DFT results

* amorphous SiO2 with 4.1 OH per nm², (1-ethyl-1,4-cyclohexadiene)(ethylbenzene)ruthenium adsorbed, 1.45 nm² cell: transition-state theory on HSE06-D3(BJ)//r²SCAN+rVV10 (remark: not checked against measurements; one patch of a glass that a learned potential made; the reference surface relaxed to a lower form; the slab has a lower form) Arrhenius activation energy for molecular desorption (250 °C) 1.20 eV, log10 of the rate constant for non-dissociative desorption in s⁻¹ at 150 °C 4.4, log10 of the rate constant for non-dissociative desorption in s⁻¹ at 250 °C 7.1, log10 of the rate constant for non-dissociative desorption in s⁻¹ at 350 °C 9.0, log10 of the rate constant for non-dissociative desorption in s⁻¹ at 450 °C 10.3